zirconium silicide ZrSi in Cmcm, no. 63, 0.2 at.% excess Zr
functional: RPBE + transition-state theory with r2SCAN vibrations
remark: the same calculation in r2SCAN missed its lab check on diffusion in compounds; a lower path may exist
activation energy for net-transport (non-tracer) diffusion of whole formula units along the a axis at 300 °C: 3.90 eV
common logarithm of the a-axis net-transport diffusivity (not the tracer value) of whole formula units in cm²/s at 100 °C: -54.7
common logarithm of the a-axis net-transport diffusivity (not the tracer value) of whole formula units in cm²/s at 300 °C: -36.2
common logarithm of the a-axis net-transport diffusivity (not the tracer value) of whole formula units in cm²/s at 400 °C: -31.2

bixbyite In$_2$O$_3$ in Ia$\bar{3}$, no. 206, point defect $\mathrm{V_{In}}$, charge +1, spin 1, on the In site with 6 O at a mean 2.19 Å, about C1 symmetry, nucleus: In with 6 O at 2.11 to 2.23 Å, 2.18 Å from the atom with the most spin
functional: r2SCAN on HSE06 geometries
remark: a lower, rearranged state exists; the state is in doubt; the isotropic part lacks core polarization
isotropic part of the ¹¹⁵In hyperfine interaction: -47.3 MHz
anisotropic ¹¹⁵In hyperfine interaction constant b (A∥ = a + 2b): -1.07 MHz

loss of a neutral P atom on electron ionization of gaseous P(CF$_3$) to leave CF$_3$⁺ and 2 free electrons
functional: r2SCAN-D4//ωB97X-D3(BJ)
remark: not checked against measurements
thermodynamic threshold energy at 0 K: 11.68 eV

5-atom In nanocluster on ML h-BN, unreacted with the surface
functional: r2SCAN+rVV10
remark: this method missed its lab check
energy of the heaped or upright form less the flat-lying form: 0.00 eV

porous organosilicate glass (SiCOH) with two methyl groups to three Si (modelled as Si27C18O45H54), reaction Si-O + NH3 → Si-NH2 + H-O of one molecule with one Si-O bond, at one 1.63 Å bond picked as typical, with the attacked Si bonded to 4 O, and the leaving O to 2 Si at an angle of 137° to the bond, with the molecule beside it, before it reacts
functional: r2SCAN+rVV10
remark: the glass is a bond-switching model
distance between the attacked Si and the leaving O: 1.61 Å
interatomic distance from the attacked Si center to the N of the reacting molecule: 3.27 Å
N–H distance (N from the molecule, H the transferred atom): 1.02 Å
d(O_leaving–H_transferred): 2.73 Å

the reaction MoCl5* → MoCl4* + Cl* on Mo(110) precovered with 8.0 Cl per nm², 1.12 nm² cell
functional: harmonic transition-state theory on optB88-vdW//rev-vdW-DF2
remark: the same calculation in rev-vdW-DF2 missed its lab check on clean surfaces' barriers; the barrier may be too high, as the path starts above the reactants' lowest state; the layer rearranges into a higher form than its reference, and a lower one may exist; the barrier may be too low, as DFT didn't follow the whole path; any barrier to entering the layer is left out
log10 of the unblocked reaction probability per gas-surface encounter at 300 °C (no blocking by the layer): -0.3

In-Ga-O in the amorphous phase (In:Ga at. ratio 1:1), O atom (bonded to 1 In and 2 Ga; 3.40 Å from the defect) at an O vacancy (charge +2; the missing O was bonded to 2 In and 1 Ga; nearest metals In at 2.2 Å, In at 2.4 Å, Ga at 2.8 Å, Ga at 3.1 Å and Ga at 3.4 Å)
functional: DFT-r2SCAN
remark: not checked against measurements; a learned potential made the glass; includes a lasting rearrangement of the glass; without the cell's charged background, about 0.2 eV higher per unit of positive charge; with the core hole its sign may differ
initial-state contribution to the O 1s binding energy shift from the average over O atoms in the defect-free film: 0.52 eV
initial-state O 1s core-level shift (CLS) from the same atom's binding energy in the pristine structure: 0.03 eV

a-SiO$_2$ with 2.1 OSiMe3/nm² and 2.1 OH/nm², etch step (*O)3Si(OH) + HF(g) → (*O)3SiF + H2O(g) (HF replacing OH), at the Si that starts bonded to O at 1.60, O at 1.61, O at 1.62 and O at 1.65 Å, whose 1.62 Å bond breaks, 1.45 nm² cell
functional: transition-state theory on HSE06-D3(BJ)//r2SCAN+rVV10 with a CCSD(T) cluster correction
remark: r2SCAN+rVV10 missed its lab check on barriers; one patch of a glass that a learned potential made; one site of one small amorphous model
log10 of the rate of passage through the TS in s⁻¹ per free site from the gas-phase reactant at 1 Torr and 25 °C: -12.4
log10 of the rate of passage through the TS in s⁻¹ per free site from the gas-phase reactant at 1 Torr and 250 °C: -6.2
log10 of the rate of passage through the TS in s⁻¹ per free site from the gas-phase reactant at 1 Torr and 600 °C: -2.8
log base 10 of the per-second reaction rate constant of the adsorbed species at 25 °C: -9.2
log base 10 of the per-second reaction rate constant of the adsorbed species at 250 °C: -0.1
log base 10 of the per-second reaction rate constant of the adsorbed species at 600 °C: 4.7

In-Ga-O in the amorphous phase (In:Ga at. ratio 3:1), In atom (bonded to 6 O; to 5 O without the defect; 2.54 Å from the defect) at interstitial H (charge -1; as a hydroxyl; nearest metals In at 2.5 Å, In at 2.7 Å, In at 2.7 Å, In at 2.7 Å and In at 2.8 Å)
functional: LAK on r2SCAN geometries
remark: such values missed their lab check, which had only other elements; a learned potential made the glass; it may ionize in a larger cell; metals trap two of the electrons, and in HSE06 such forms are almost never as stable as charge +1
¹¹⁵In NMR quadrupolar coupling parameter C_Q: -178 MHz

β-Si$_3$N$_4$(0001) surface with OH and NH densities of 6.0 and 6.0 nm⁻², respectively, reaction N-H* + HfI4 → N-HfI3* + HI, 1.50 nm² cell
functional: rev-vdW-DF2//r2SCAN+rVV10
remark: r2SCAN+rVV10 missed its lab check on barriers; includes a surface proton's move; other bonds change too; the saddle may be that of another motion; the slab has a lower form
transition-state energy relative to the adsorbed state: 2.22 eV

intermediate in the aqueous cleavage of the Ge-O bond of Ge(OH)3-OSiH3 (a cluster model of SiGe's oxide) by H2O2 (keeping its O-O bond), 3 further explicit waters, etchant at 1 mol/L, associative path; at this point: adduct
functional: ωB97M-V/SMD//B3LYP-D4
bond order (Wiberg) of the Ge–O linkage to the departing fragment: 0.60
IAO net charge q(Ge) of the central atom: 1.72 e
IAO charge on the leaving O: -1.01 e

NiI$_2$ on δ-Ni$_2$Si(100), Ni-terminated, in the b < a < c axis setting
functional: optB88-vdW//rev-vdW-DF2
remark: the same calculation in rev-vdW-DF2 missed its lab check; some starts fell apart, so it may be short-lived
ΔE$_{ads}$ (negative for stable adsorption): -4.52 eV
reaction energy of formation from solid nickel, gaseous HI and gaseous H$_2$: -3.79 eV

fragmentation of an isolated Si$_2$F$_6$ molecule into SiF$_3$⁻ and SiF$_3$ upon electron attachment, parent molecule: hexafluorodisilane
functional: CCSD(T)//ωB97X-D3(BJ)
remark: not checked against measurements
thermodynamic threshold energy at 0 K: 1.33 eV

H_i in a-In-Ga-Zn-O (In:Ga:Zn = 2:1:2)
functional: DD-PBE0
remark: a learned potential made the glass; not checked against measurements; in r2SCAN it would probably ionise first at some sites
std. dev. of the lowest single-hop energy barrier over sites, H migration among metal sites, charge state -1: 0.30 eV

C_O in the TaC(001)/m-HfO$_2$(001)/TaC(001) stack, 1.3 Å from the electrode's outer plane at interface 1, at a site bonded to 2 Hf + 1 Ta, 7.5×10¹³ per cm²
functional: DFT-PBEsol
remark: one site in one model; the defect moves or rebonds away from this site; not checked against measurements
formation energy for an electron chemical potential equal to the electrode Fermi level, using graphite and gas-phase O$_2$ molecules as references: 5.44 eV

amorphous In-Ga-Zn oxide (In:Ga:Zn = 3:1:1), Zn atom (bonded to 4 O; 2.89 Å from the defect) at an O vacancy (charge +2; the missing O was bonded to 2 In and 1 Zn; nearest metals In at 2.6 Å, In at 2.6 Å, Zn at 2.9 Å, Ga at 3.1 Å and In at 3.5 Å)
functional: DFT-r2SCAN
remark: not checked against measurements; a learned potential made the glass; includes a lasting rearrangement of the glass; without the cell's charged background, about 0.2 eV higher per unit of positive charge; with the core hole its sign may differ
initial-state contribution to the Zn 1s binding energy shift from the average over Zn atoms in the defect-free film: 0.02 eV
initial-state Zn 1s core-level shift (CLS) from the same atom's binding energy in the pristine structure: -0.01 eV

bond cleavage in Mo(NH)Br$_4$* yielding Mo(NH)Br$_3$* and Br* on the Mo/N-terminated (001) facet of β-phase Mo$_2$N
functional: optB88-vdW//rev-vdW-DF2
remark: this method puts whole depositions too far uphill; the program warned about an electronic state
surface reaction energy ΔE, each adsorbate in its own cell: -0.89 eV

tetragonal (P42/nmc) Hf0.5Zr0.5O2 with V on 6.25% of the cation sites and N on 3.12% of the anion sites, stress-free, one quasi-random Hf15Zr15V2O62N2 cell
functional: DFT-PBEsol
remark: the same calculation in r2SCAN+rVV10 missed its lab check; the tetragonal cell is distorted, and is tetragonal only on average; the cell is held, and may deform if free
mean static dielectric constant at fixed strain: 60.2
minimum principal static dielectric constant (clamped, constant strain): 21.3
middle eigenvalue of the static dielectric tensor at fixed strain: 66.5
highest principal static relative permittivity at constant strain: 92.7

free-standing ZrO$_2$ slab (parent phase: monoclinic P21/c, orientation: (011), cation layers: 8), with 3 NH3 taken up on each face per 38 Å² cell
functional: r2SCAN+rVV10
remark: not checked against measurements
average bond length in cation layer 1 from the surface (averaged over both surfaces): 2.159 Å
average bond length in cation layer 2 from the surface (averaged over both surfaces): 2.138 Å
average bond length in cation layer 3 from the surface (averaged over both surfaces): 2.139 Å
average bond length in cation layer 4 from the surface (averaged over both surfaces): 2.142 Å

single Na impurity atom in densified SiO$_2$ glass, charge +1, Fermi level at mid-gap, mean over cells' lowest sites
functional: HSE06 on r2SCAN geometries
remark: not checked against measurements; the glass is a bond-switching model
solution energy relative to a free Na atom: -3.05 eV

Si(100)-(2×1), with one H on each dimer atom, etch step F2(g) → F (on a further Si and a further Si) + F (on its neighbour Si), with the surface's Si-Si parted (the first reaction of F2 near the Ge-Si back bond of (*Si)2(*SiH)GeH; Ge in place of the reacting Si atom), 1.18 nm² cell
functional: HSE06-D3(BJ)//r2SCAN+rVV10
remark: not checked against measurements
energy of the product relative to the separated reactants: -5.35 eV

the reaction Al(N(CH3)2)2(MeCp)* → Al(N(CH3)2)2* + (MeCp)* on Al/Sc-terminated Al3Sc(111)
functional: r2SCAN+rVV10//rev-vdW-DF2
remark: the same calculation in rev-vdW-DF2 missed its lab check
barrier height from the adsorbed reactant to the transition state: 0.39 eV
transition-state energy referenced to the vapour-phase reactant: -1.84 eV

gas-phase dissociation ZnCl(iPr-amd)⁺ → ZnCl⁺ + iPr-amd, iPr-amd: N,N'-diisopropylacetamidinato
functional: ωB97M-V//ωB97X-D3(BJ)
remark: not checked against measurements
ΔE of dissociation at 0 K: 5.08 eV

a-In–Ga–Zn–O with cation ratio In:Ga:Zn = 10:1:1, O atom (neighbours In at 2.04 Å (which has 5 O), In at 2.14 Å (5 O), In at 2.17 Å (6 O)), defect-free, quenched sample 4, 1 eV broadening, energy scale calibrated to ZnO's measured peak
functional: r2SCAN with half a core hole
remark: such values missed their lab check; a learned potential made the glass
O K-edge XANES onset energy at σ = 0.25 Mb: 530.73 eV
center of gravity of the O K-edge absorption from 528 to 548 eV: 538.44 eV
position of the 1st of 3 absorption peaks at the O K edge: 532.6 eV
O K-edge NEXAFS peak energy (2nd peak out of 3): 540.5 eV
energy of the 3rd of 3 absorption maxima at the oxygen K edge: 546.8 eV